{"compound": "AlGa2PAs2", "space_group": "P3m1", "system": "-1.2% [0001] uniaxial strain", "method": "GFN1-xTB (tight binding)", "E(ε) − E(0) [meV/atom]": 0.871, "uniaxial tensile stress (negative in compression) [GPa]": -1.138}
{"compound": "rock-salt TiN", "space_group": "Fm-3m", "system": "+1.5% uniaxial strain along [111]", "experimental value": "unstrained TiN (rock-salt (B1), Fm-3m): band gap 0 eV (a metal, no gap)", "method": "revPBE", "computed E_g [eV]": 0.00}
{"compound": "KInTe2", "space_group": "I4/mcm", "system": "on the lattice of TlInTe2", "method": "PBEsol", "remark": "without LO-TO splitting", "highest Γ-point phonon frequency [cm^-1]": 190}
{"compound": "PdSi", "space_group": "Pm-3m", "method": "PET-OMAD-S (machine-learned potential)", "Debye temperature Θ_D from the average sound velocity [K]": 209.2}
{"compound": "InCu", "space_group": "P4/mmm", "method": "r2SCAN", "N(E) within ~0.2 eV of E_F [states/eV per atom]": 0.325, "mean Fermi speed [10⁵ m/s]": 11.52}
{"compound": "CrAgK2F6", "space_group": "Fm-3m", "method": "PBE+U", "magnetic moment [μ_B/atom]": 0.30}
{"compound": "MoRuHfN3", "space_group": "I4mm", "method": "PBEsol", "cell volume per atom [Å³/atom]": 10.6}
{"compound": "AlGaIn2Sb4", "space_group": "Fmm2", "method": "PBE", "lattice parameter along the a axis [angstrom]": 9.103, "b-axis length [angstrom]": 18.20, "c [angstrom]": 12.83, "density [g/cm3]": 5.085, "mean distance to the closest neighbouring atom [angstrom]": 2.740}
{"compound": "1T-CrSe2", "method": "LDA", "N(E) within ~0.2 eV of E_F [states/eV per atom]": 0.622, "mean Fermi speed [10⁵ m/s]": 3.366, "spin polarization near the Fermi level [%]": 75.09, "largest local spin magnetic moment μ_spin [μ_B]": 2.293}
{"compound": "V3Ca2O8", "space_group": "C2/m", "method": "PBE+U", "computed E_g sampled on the k-grid (possibly larger than the full-zone gap, set to 0 when less than 0.1 eV) [eV]": 1.51}
{"compound": "Sc2IrLi", "space_group": "Fm-3m", "method": "SevenNet-0 (machine-learned potential)", "frequency of the lowest Γ-point optical mode (negative values denote imaginary frequencies) [cm^-1]": 73.43}
{"compound": "Pr2MgSnO6", "space_group": "P4/mmm", "system": "at 5 GPa", "method": "PBEsol", "(V − V_0)/V_0 [%]": -2.785}
{"compound": "ordered Na0.5Li0.5C", "space_group": "Imm2", "system": "(010)-plane biaxial strain: +1%", "method": "PBE", "remark": "doubtful", "hole conductivity effective mass (directional harmonic mean) [m0]": 2.066}
{"compound": "antifluorite K2Se", "system": "(001) plane strained biaxially by +3%, remaining dimensions unchanged", "method": "GW (G₀W₀@PBE)", "computed direct band gap [eV]": 3.736}
{"compound": "ordered Mo0.5W0.5S2", "space_group": "P-6m2", "system": "(0001)-plane biaxial strain: -0.8%", "method": "rev-vdW-DF2", "strain along the (0001) plane normal [%]": 0.332}
{"compound": "PbSc3C", "space_group": "Pm-3m", "system": "(001)-plane biaxial strain: +1.5%", "method": "optB88-vdW", "computed E_g [eV]": 0.00}